With WC, we obtain for CrAu4 [I4/m] (remark: not the ground state) a net spin moment of 0.75 μB per atom.
With r²SCAN, we obtain for La1 Ni1 O3 [R-3c, #167] a formation energy per atom of -2.50 eV per atom.
With PBEsol, we obtain for Cd2 Te3 Zn1 [Cmc21, #36] a bulk modulus of 44 GPa.
With optB86b-vdW, we obtain for Mo1 Si2 V5 [P-4m2, #115] (remark: doubtful: it includes the strain energy of another functional's geometry) a formation energy per atom of -0.47 eV per atom.
With HSE06, we obtain for La1 Os1 Si3 [I4mm, #107] a cell volume per atom of 18.1 Å³/atom.
With SevenNet-l3i5 (machine-learned potential), we obtain for Bi2 Cd1 O6 Pb1 [R3, #146] (remark: without LO-TO splitting) a highest Γ-point phonon frequency of 489 cm-1.
Calculations on Cd2 Co1 Ni1 [P4/mmm, #123] with PBEsol+DMFT yield a maximum PM-phase persistent d-shell moment of 1.260 μB, a largest instantaneous d-electron local moment of 1.673 μB and a quasiparticle mass enhancement factor m*/m_b of 4.210.
Calculations on Mo1 Nb3 Ru2 [Cmmm, #65] (-1.5% biaxial strain parallel to (001)) with HSE06 yield a cell volume per atom of 15.5 Å³/atom.
With MACE-MPA-0 (machine-learned potential), we obtain for Mn2 P1 Si1 Y1 [I4mm, #107] a cell volume per atom of 14.9 Å³/atom.
When YCrO3 (orthorhombic perovskite, Pnma) is measured, the ordered moment is 3 μB (for Cr, neutron diffraction). With PBEsol+SOC, we obtain for YCrO3 [R-3c] (remark: not the ground state) a maximum spin magnetic moment on a single atom of 2.705 μB and a largest absolute orbital contribution to an atom's magnetic moment of 0.031 μB.
With r²SCAN, we obtain for Ta3Nb2Au [P4/mmm] a calculated bandgap energy of 0.00 eV.
Calculations on ordered Hf0.75Ti0.25N [Pmm2, #25] with r²SCAN yield a calculated bandgap energy of 0.00 eV.
With HISS, we obtain for Ba2SrLa3Ca6 [I4mm] (+3% biaxial strain in the (110) plane) a cell volume per atom of 49.5 Å³/atom.
Calculations on Fe1 Ni4 Rh1 [Amm2, #38] with MACE-MPA-0 (machine-learned potential) yield a formation energy per atom of -0.03 eV per atom.
With PBEsol, we obtain for Cl5 Cs2 I1 Te1 [I4mm, #107] a bulk modulus of 11 GPa.
Calculations on Cu1 In3 Sb2 Te2 [P-4m2, #115] with r²SCAN yield a lowest zone-center optical phonon frequency (negative if imaginary) of 36.40 cm-1.
Calculations on Cd2 Cs2 Sn1 Te4 [C2/m, #12] with EV93 (remark: doubtful) yield an electron band mass of 0.36 m_0.
With r²SCAN, we obtain for Ag1 Mn1 Se2 [I-42d, #122] (remark: not the ground state) a cell volume per atom of 25.0 Å³/atom.
Calculations on Hf1 Nb1 O1 Sc2 [P4/mmm, #123] with CHGNet 0.3.0 (machine-learned potential) yield a lowest zone-center optical phonon frequency (negative if imaginary) of 56.77 cm-1.
With HSE06, we obtain for Ga4NP2Sb [P-4m2] a bulk modulus of 90 GPa.
Calculations on Ag1 Br6 Li1 Sn2 [R3, #146] with r²SCAN+D3(BJ)-ATM yield a directionally averaged hole effective mass (harmonic mean) of 2.771 m_0.
With HSE06, we obtain for Cu1 Ga1 Mg2 Se4 [I-42m, #121] a calculated minimum vertical band gap of 2.223 eV.
Calculations on F6 Na1 Ru1 [R-3, #148] (+1% biaxial strain parallel to (0001)) with PET-OMat-S (machine-learned potential) (remark: doubtful: it relaxed to a cell whose proportions differ from the given one's by over 8%; without LO-TO splitting) yield a highest Γ-point phonon frequency of 634 cm-1.
Calculations on InAg4Sn [C2/m] with PBEsol yield a lowest zone-center optical phonon frequency (negative if imaginary) of 54.48 cm-1.